Simulation summary

When an In atom (bonded to 6 O; to 7 O without the defect; 2.67 Å from the defect) at interstitial H (charge +1; as a hydroxyl; nearest metals Ga at 2.3 Å, Ga at 2.5 Å, In at 2.7 Å, In at 3.1 Å and In at 3.3 Å) in amorphous In-Ga oxide (In:Ga = 2:1) is calculated with HSE06 on r2SCAN geometries (remark: such values missed their lab check, which had only other elements; a learned potential made the glass; includes a lasting rearrangement of the glass), the indium-115 quadrupolar coupling C_Q is -212 MHz.
When an In atom (neighbours O at 2.16, 2.17, 2.20, 2.25 and 2.26 Å; H at 1.86 Å; nearest metal In at 3.16 Å; 1.86 Å from the defect) at interstitial H (charge -1; as H on metal; nearest metals In at 1.9 Å, In at 2.1 Å, In at 3.0 Å, Zn at 3.3 Å and Ga at 3.6 Å) in amorphous In-Ga-Zn oxide (In:Ga:Zn = 4:2:3) is calculated with r²SCAN (remark: such values missed their lab check, which had only other elements; a learned potential made the glass; usually not the lowest form at this charge; the sign means little, as η is near 1), the indium-115 quadrupolar coupling C_Q is 86 MHz and the quadrupolar asymmetry is 0.92.
When an In atom (bonded to 6 O; 2.61 Å from the defect) at interstitial H (charge -1; as a hydroxyl; nearest metals In at 2.6 Å, In at 2.6 Å, In at 2.7 Å, Ga at 2.8 Å and Ga at 2.9 Å) in amorphous In-Ga oxide (In:Ga = 3:1) is calculated with LAK on r2SCAN geometries (remark: such values missed their lab check, which had only other elements; a learned potential made the glass; it may ionize in a larger cell; metals trap two of the electrons, and in HSE06 such forms are almost never as stable as charge +1), the indium-115 quadrupolar coupling C_Q is 58 MHz.
We ran LAK on r2SCAN geometries on an In atom (with a share of the trapped electrons; neighbours O at 2.09, 2.22, 2.32 and 2.33 Å; nearest metal Zn at 2.49 Å; 3.37 Å from the defect) at interstitial H (charge -1; as a hydroxyl; nearest metals Ga at 2.3 Å, Zn at 2.5 Å, Zn at 2.6 Å, In at 3.0 Å and Zn at 3.1 Å) in a-InGaZnO<sub>4</sub> (cooling rate 3 K/ps) (remark: such values missed their lab check, which had only other elements; a learned potential made the glass; it may ionize in a larger cell; metals trap two of the electrons, and in HSE06 such forms are almost never as stable as charge +1) and found that its indium-115 quadrupolar coupling C_Q is -505 MHz and its quadrupolar asymmetry is 0.46.
We ran r²SCAN on an In atom (bonded to 5 O; 3.54 Å from the defect) at an O vacancy (charge 0; the missing O was bonded to 1 In, 1 Ga and 2 Zn; nearest metals Ga at 1.8 Å, Zn at 1.9 Å, Zn at 2.4 Å, In at 2.5 Å and In at 3.4 Å) in amorphous phase of In-Ga-Zn-O with 3:1:2 cation stoichiometry (remark: such values missed their lab check, which had only other elements; a learned potential made the glass) and found that its indium-115 quadrupolar coupling C_Q is 206 MHz and its quadrupolar asymmetry is 0.12.
When an In atom (bonded to 6 O; 3.09 Å from the defect) at interstitial H (charge -1; as H on metal; nearest metals Zn at 1.7 Å, In at 1.8 Å, In at 2.4 Å, In at 3.1 Å and Zn at 3.6 Å) in amorphous phase of In-Ga-Zn-O with 2:1:2 cation stoichiometry is calculated with r²SCAN (remark: such values missed their lab check, which had only other elements; a learned potential made the glass; usually not the lowest form at this charge; the sign means little, as η is near 1), the indium-115 quadrupolar coupling C_Q is 96 MHz and the quadrupolar asymmetry is 0.98.
We ran r²SCAN on an In atom (bonded to 6 O; 2.80 Å from the defect) at interstitial H (charge -1; as H on metal; nearest metals In at 1.8 Å, Zn at 1.9 Å, In at 2.5 Å, In at 2.8 Å and Zn at 2.8 Å) in indium zinc oxide (amorphous, 1 In per 1 Zn) (remark: such values missed their lab check, which had only other elements; a learned potential made the glass; usually not the lowest form at this charge) and found that its indium-115 quadrupolar coupling C_Q is 159 MHz and its quadrupolar asymmetry is 0.75.
When an In atom (bonded to 6 O; 2.60 Å from the defect) at interstitial H (charge +1; as a hydroxyl; nearest metals In at 2.6 Å, In at 2.6 Å, In at 3.0 Å, Ga at 3.2 Å and In at 3.8 Å) in amorphous phase of In-Ga-Zn-O with 3:1:1 cation stoichiometry is calculated with LAK on r2SCAN geometries (remark: such values missed their lab check, which had only other elements; a learned potential made the glass), the indium-115 quadrupolar coupling C_Q is 261 MHz.
When an In atom (bonded to 6 O; 3.35 Å from the defect) at interstitial H (charge -1; as a hydroxyl; nearest metals Ga at 2.3 Å, Ga at 2.8 Å, In at 2.9 Å, Zn at 2.9 Å and In at 3.3 Å) in amorphous In-Ga-Zn oxide (In:Ga:Zn = 2:2:1) is calculated with HSE06 on r2SCAN geometries (remark: such values missed their lab check, which had only other elements; a learned potential made the glass; metals trap two of the electrons, and in HSE06 such forms are almost never as stable as charge +1; includes a lasting rearrangement of the glass), the indium-115 quadrupolar coupling C_Q is 291 MHz.
When an In atom (bonded to 5 O at 2.08 to 2.20 Å) in amorphous phase of In-Ga-Zn-O with 2:1:1 cation stoichiometry (quenched, defect-free, sample ID 6) is calculated with HSE06 on r2SCAN geometries (remark: such values missed their lab check, which had only other elements; a learned potential made the glass), the indium-115 quadrupolar coupling C_Q is 77 MHz.
We ran LAK on r2SCAN geometries on an In atom (bonded to 6 O; 3.92 Å from the defect) at interstitial H (charge +1; as a hydroxyl; nearest metals Ga at 2.5 Å, Zn at 2.7 Å, In at 2.8 Å, Ga at 3.4 Å and Ga at 3.4 Å) in amorphous In-Ga-Zn oxide (In:Ga:Zn = 1:3:2) (remark: such values missed their lab check, which had only other elements; a learned potential made the glass) and found that its indium-115 quadrupolar coupling C_Q is 333 MHz.
When an In atom (bonded to 6 O; 2.88 Å from the defect) at interstitial H (charge +1; as a hydroxyl; nearest metals In at 2.7 Å, In at 2.7 Å, Ga at 2.8 Å, In at 2.8 Å and In at 2.9 Å) in amorphous In-Ga oxide (In:Ga = 1:1) is calculated with LAK on r2SCAN geometries (remark: such values missed their lab check, which had only other elements; a learned potential made the glass; includes a lasting rearrangement of the glass), the indium-115 quadrupolar coupling C_Q is -175 MHz.
We ran r²SCAN on an In atom (bonded to 5 O; 2.82 Å from the defect) at interstitial H (charge +1; as a hydroxyl; nearest metals Ga at 2.4 Å, Zn at 2.8 Å, In at 2.8 Å, In at 3.4 Å and In at 3.5 Å) in amorphous phase of In-Ga-Zn-O with 2:3:1 cation stoichiometry (remark: such values missed their lab check, which had only other elements; a learned potential made the glass) and found that its indium-115 quadrupolar coupling C_Q is 175 MHz and its quadrupolar asymmetry is 0.35.
We ran r²SCAN on an In atom (bonded to 5 O and 1 H; to 5 O without the defect; 1.90 Å from the defect) at interstitial H (charge -1; as H on metal; nearest metals Zn at 1.7 Å, In at 1.9 Å, Zn at 2.3 Å, Zn at 2.9 Å and Ga at 3.1 Å) in amorphous phase of In-Ga-Zn-O with 1:1:2 cation stoichiometry (remark: such values missed their lab check, which had only other elements; a learned potential made the glass; usually not the lowest form at this charge; includes a lasting rearrangement of the glass) and found that its indium-115 quadrupolar coupling C_Q is -170 MHz and its quadrupolar asymmetry is 0.23.
We ran LAK on r2SCAN geometries on an In atom (bonded to 4 O; 3.24 Å from the defect) at interstitial H (charge +1; as a hydroxyl; nearest metals Zn at 2.6 Å, In at 2.7 Å, In at 2.7 Å, In at 2.9 Å and Zn at 2.9 Å) in amorphous phase of In-Ga-Zn-O with 5:1:6 cation stoichiometry (remark: such values missed their lab check, which had only other elements; a learned potential made the glass) and found that its indium-115 quadrupolar coupling C_Q is 284 MHz.
We ran HSE06 on r2SCAN geometries on an In atom (bonded to 5 O; 3.90 Å from the defect) at interstitial H (charge -1; as a hydroxyl; nearest metals In at 2.7 Å, In at 2.8 Å, In at 2.9 Å, In at 3.0 Å and In at 3.1 Å) in amorphous In2O3 (remark: such values missed their lab check, which had only other elements; a learned potential made the glass; it may ionize in a larger cell; metals trap two of the electrons, and in HSE06 such forms are almost never as stable as charge +1) and found that its indium-115 quadrupolar coupling C_Q is -209 MHz.